First-principles data

r²SCAN run on a-Zr0.3333O0.6667, Pd atom occupying a Zr site, site-mean value, E_F = 0 eV relative to the VBM, reservoirs fcc Pd and hexagonal ω-Zr (remark: the same calculation in HSE06 failed its lab check; a learned potential made the glass) finished: formation energy of the +1 charge state = 10.39 eV, formation energy of the 0 charge state = 10.71 eV, formation energy of the -1 charge state = 11.96 eV, formation energy of the -2 charge state = 13.48 eV, formation energy of the -3 charge state = 16.46 eV, formation energy of the -4 charge state = 19.29 eV